First-principles data

GGA-PBEsol predicts that Ge-substituted wurtzite Zn0.67Mg0.33O (cation-site fraction 4.17%) with compensating cation vacancies (cation-site fraction 4.17%) (unstressed single-domain crystal, disorder represented by a single Zn28Mg16Ge2O48 quasirandom cell) (remark: not checked against measurements) has a piezoelectric tensor component e33 of 1.49 C m⁻², a piezoelectric tensor component e31 of -0.53 C m⁻², a piezoelectric tensor component e15 of -0.42 C m⁻² and an effective piezoelectric stress coefficient e31,f of a clamped film of -1.38 C m⁻².
r²SCAN+rVV10 gives wurtzite GaN with Ca on 12.5% of the cation sites and Ge on 12.5% of the cation sites (stress-free, one quasi-random Ga36Ca6Ge6N48 cell, single domain) (remark: not checked against measurements) a piezoelectric tensor component e33 of 0.88 C m⁻², a piezoelectric tensor component e31 of -0.40 C m⁻², a piezoelectric tensor component e15 of -0.33 C m⁻² and an effective piezoelectric stress coefficient e31,f of a clamped film of -0.69 C m⁻².
DFT-LDA gives polar orthorhombic (Pca21) ZrO2 with Y on 12.5% of the cation sites, Si on 6.25% of the cation sites and compensating vacancies on 3.12% of the O sites (stress-free, one quasi-random Zr26Y4Si2O62 cell, single domain, axis 1 the long one and 3 along the polarization as counted from fluorite) (remark: not checked against measurements; the polar phase is strongly distorted) a piezoelectric tensor component e33 of -0.55 C m⁻², a piezoelectric tensor component e31 of 1.76 C m⁻², a piezoelectric tensor component e32 of -0.41 C m⁻², a piezoelectric tensor component e15 of 0.23 C m⁻² and a piezoelectric tensor component e24 of 0.80 C m⁻².
r²SCAN+rVV10 predicts that Ba,W-codoped polar orthorhombic HfO2 (Pca2₁) with 3.12% Ba and 3.12% W on the cation sites (fully relaxed, one Hf30BaWO64 special quasirandom structure (SQS), single-domain, x_1 along the long axis and x_3 along P, with P referenced to fluorite) (remark: not checked against measurements) has a piezoelectric tensor component e33 of -1.67 C m⁻², a piezoelectric tensor component e31 of -2.33 C m⁻², a piezoelectric tensor component e32 of -1.55 C m⁻², a piezoelectric tensor component e15 of -0.29 C m⁻² and a piezoelectric tensor component e24 of 0.70 C m⁻².
DFT-LDA gives polar o-HfO2 with 6.25% of the cations replaced by Ba and 3.12% of the O sites left vacant as compensation ((001) film, -2% biaxial strain, Hf30Ba2O62 SQS cell, single domain, axis 1 = long axis, axis 3 ∥ P (fluorite reference)) (remark: not checked against measurements) a piezoelectric tensor component e33 of -1.17 C m⁻², a piezoelectric tensor component e31 of -0.78 C m⁻², a piezoelectric tensor component e32 of -1.75 C m⁻², a piezoelectric tensor component e15 of -0.03 C m⁻² and a piezoelectric tensor component e24 of 0.59 C m⁻².
r²SCAN+rVV10 predicts that Ge,Ce-codoped polar orthorhombic Hf0.5Zr0.5O2 (Pca2₁) with 3.12% Ge and 3.12% Ce on the cation sites (fully relaxed, one Hf15Zr15GeCeO64 special quasirandom structure (SQS), single-domain, x_1 along the long axis and x_3 along P, with P referenced to fluorite) (remark: not checked against measurements) has a piezoelectric tensor component e33 of -1.62 C m⁻², a piezoelectric tensor component e31 of -1.77 C m⁻², a piezoelectric tensor component e32 of -1.69 C m⁻², a piezoelectric tensor component e15 of -0.26 C m⁻² and a piezoelectric tensor component e24 of 0.72 C m⁻².
GGA-PBEsol predicts that polar o-Hf0.75Zr0.25O2 with 3.12% of the cations replaced by Mg and 1.56% of the O sites left vacant as compensation (fully relaxed, one Hf23Zr8MgO63 special quasirandom structure (SQS), single-domain, x_1 along the long axis and x_3 along P, with P referenced to fluorite) (remark: not checked against measurements) has a piezoelectric tensor component e33 of -1.23 C m⁻², a piezoelectric tensor component e31 of -1.37 C m⁻², a piezoelectric tensor component e32 of -1.44 C m⁻², a piezoelectric tensor component e15 of -0.22 C m⁻² and a piezoelectric tensor component e24 of 0.68 C m⁻².
r²SCAN gives polar orthorhombic (space group No. 29) Hf0.5Zr0.5O2 co-substituted with Al (3.12% of cation sites) and Gd (3.12% of cation sites) plus compensating O-site vacancies (1.56% of O sites) (fully relaxed, one Hf15Zr15AlGdO63 special quasirandom structure (SQS), single-domain, x_1 along the long axis and x_3 along P, with P referenced to fluorite) (remark: not checked against measurements) a piezoelectric tensor component e33 of -1.39 C m⁻², a piezoelectric tensor component e31 of -1.90 C m⁻², a piezoelectric tensor component e32 of -1.56 C m⁻², a piezoelectric tensor component e15 of -0.25 C m⁻² and a piezoelectric tensor component e24 of 0.76 C m⁻².